monoclinic Ge$_{10}$Si$_{5}$C in Pm / DFT-HSE06 / DOS near E$_{F}$ (about ±0.4 eV) 0.048 states/eV per atom
C15 NbCo2 in Fd-3m, Sb substituting for Co, 25% Sb / DFT-PBEsol / DOS near E$_{F}$ (about ±0.4 eV) 1.290 states/eV per atom
HfGaS in P4/nmm / DFT-r2SCAN / DOS near E$_{F}$ (about ±0.4 eV) 0.339 states/eV per atom
monoclinic Sr$_{3}$Au$_{9}$Ag$_{2}$ in C2/m, substitutional Ga on the Au site (8-fold site), sublattice concentration 1/18 / WC / DOS near E$_{F}$ (about ±0.4 eV) 0.317 states/eV per atom